Calculated properties

When cubic AuSrBaAs (F-43m, no. 216) (on the lattice of BaSrAuSb) is calculated with PBEsol, the computed VBM–CBM gap is 0.51 eV.
We ran MACE-MPA-0 (machine-learned potential) on tetragonal Ti2Hf2GeSi (P4mm, no. 99) and found that its modulus of rigidity (Hill average) is 72.28 GPa, its Young's modulus (Voigt–Reuss–Hill average) is 186.9 GPa, its C11 is 181.6 GPa, its C12 is 129.1 GPa, its C13 is 112.2 GPa and its C33 is 309.9 GPa.
We ran vdW-DF2 on tetragonal ZnLa2Mg (P4/mmm, no. 123) and found that its V/N is 30.8 A^3/atom.
We ran HSE06 on hexagonal Zn4V3 (P6/mmm, no. 191) and found that its density of states within about 0.2 eV of the Fermi energy is 0.529 states/eV per atom.
When monoclinic Ca3SrGe4 (Cm, no. 8) (-2% uniaxial strain along [100]) is calculated with r2SCAN (remark: without LO-TO splitting), the highest optical phonon frequency at Γ is 213 cm-1.
We ran HSE06 on tetragonal MgCaBa (I4mm, no. 107) (on the lattice of BaCaZn) and found that its computed VBM–CBM gap is 0.00 eV.
We ran SCAN0 on tetragonal MgCuAgSiSe4 (I-4, no. 82) and found that its computed VBM–CBM gap is 2.82 eV.
When LaCuO2 (P63/mmc) (+0.5% biaxial strain in the (0001) plane) is calculated with PBEsol, the computed minimum vertical band gap is 2.377 eV.
When tetragonal CuAu5 (P4/mmm, no. 123) is calculated with EAM (force field), the frequency of the lowest Γ-point optical mode (negative values denote imaginary frequencies) is 43.48 cm-1.
When Cd5Zn (P-6m2) is calculated with r2SCAN, the c-axis resistivity scaling figure of merit (ρ0λ) is 14.29 10⁻¹⁶ Ω m².
We ran r²SCAN+D3(BJ)-ATM on orthorhombic yttrium orthoaluminate (Imma, no. 74) and found that its average electron effective mass is 0.77 m_e.
We ran WC on tetragonal AlScN2 (P4/mmm, no. 123) (+3.6% biaxial strain in the (001) plane, other dimensions held) and found that its energy relative to the unstrained structure is 38.02 meV atom⁻¹ and its mean in-plane normal stress in the tension-positive convention is 15.62 GPa.
When SrCa2SnO (P4/mmm) is calculated with HSE06 (remark: doubtful: the cell and its end members may not have kept one structure), the energy of mixing ΔE_mix (reference states: Ca3SnO and Sr3SnO, both in space group Pm-3m) is 25.28 meV atom⁻¹.
When trigonal ReNb2ZrS8 (P3m1, no. 156) is calculated with rVV10, the V/N is 20.4 A^3/atom.
We ran r²SCAN+SOC on orthorhombic CoLuC2 (Amm2, no. 38) (+2.25% shear strain between [001] and [010]) (remark: doubtful) and found that its mean Fermi speed is 2.525 10⁵ m/s.
We ran SOGGA on orthorhombic In2GaZnAu4Ba2 (C222, no. 21) and found that its computed VBM–CBM gap is 0.00 eV.
When tetragonal PtZr2H2 (I4/mmm, no. 139) is calculated with PBEsol, the computed VBM–CBM gap is 0.00 eV.
We ran PET-OMAD-S (machine-learned potential) on tetragonal AgRuSr2N (P4/mmm, no. 123) and found that its C44 is 22.77 GPa, its νH is 0.274, its polycrystalline longitudinal sound velocity is 4.383 km s⁻¹, its isotropic aggregate VS is 2.446 km s⁻¹ and its θD^el is 291.3 K.
When KRbMg3GeP4 (P2) is calculated with PET-MAD-S 1.6 (machine-learned potential), the formation energy from the elements is -0.65 eV per atom.
When orthorhombic indium monosulfide (Pnnm, no. 58) (+1% biaxial strain in the (001) plane, other dimensions held) is calculated with PBEsol, the static dielectric constant is 18.5.
When hexagonal yttrium disilicide (P6/mmm, no. 191) (+1.6% uniaxial strain along [0001], other dimensions held) is calculated with AM05, the density of states within about 0.2 eV of the Fermi energy is 0.580 states/eV per atom and the mean Fermi speed is 7.013 10⁵ m/s.
When InGa2Al (P4/mmm) is calculated with WC, the computed VBM–CBM gap is 0.00 eV.
When Sb4Se4BrCl3 (P3m1) is calculated with HSE06+D3, the D_calc is 4.707 g/cc, the mean nearest-neighbor separation is 2.783 Å, the a is 7.975 Å, the unit-cell parameter c is 6.335 Å, the average distance between Cl and its 3 nearest neighbours is 2.857 Å and the average distance between Br and its 3 nearest neighbours is 2.998 Å.
When monoclinic Li3TlKI5 (Cm, no. 8) is calculated with r2SCAN, the V/N is 34.8 A^3/atom.
We ran PBEsol on orthorhombic Pd2V2Hf (Cmcm, no. 63) and found that its density of states within about 0.4 eV of the Fermi energy is 0.937 states/eV per atom, its modulus of rigidity (Hill average) is 42.27 GPa, its Young's modulus (Voigt–Reuss–Hill average) is 117.3 GPa, its ω_max(Γ) of the simulation cell is 268.1 cm-1, its energy of mixing ΔE_mix (reference states: V3Pd2 and Hf3Pd2, both in space group I4/mmm) is 42.85 meV atom⁻¹ and its νH is 0.388.
When cubic Ir3W (Pm-3m, no. 221) is calculated with PBEsol, the formation energy from the elements is -0.29 eV per atom.
When rhombohedral Zn3CdS3Se (R3m, no. 160) (on the lattice of MgZn3S3Se) is calculated with r2SCAN, the frequency of the lowest Γ-point optical mode (negative values denote imaginary frequencies) is 38.74 cm-1, the mean clamped-ion dielectric constant is 5.674 and the directionally averaged long-wavelength refractive index is 2.382.
We ran r2SCAN on Ga2BP3 (P3m1) (-1.5% biaxial strain in the (0001) plane) and found that its lattice strain perpendicular to the (0001) planes is 0.560 %.
When Mg2Zn3O5 (I4/mmm) (+3% biaxial strain in the (001) plane) is calculated with rigid-ion Morse (force field), the energy relative to the unstrained structure is 15.06 meV atom⁻¹ and the mean in-plane normal stress in the tension-positive convention is 8.030 GPa.
When LiCa2PO (P4/mmm) is calculated with rMS-RPBEl, the average electron effective mass is 0.28 m_e.
When rhombohedral Hg5S4Se (R3m, no. 160) is calculated with PBEsol, the C44 is 13.17 GPa, the νH is 0.379, the polycrystalline longitudinal sound velocity is 3.191 km s⁻¹, the isotropic aggregate VS is 1.408 km s⁻¹ and the θD^el is 159.7 K.
When orthorhombic InScLaN3 (Imm2, no. 44) is calculated with PBEsol (remark: doubtful: the gap is so narrow that the bands may be inverted), the average electron effective mass is 0.22 m_e.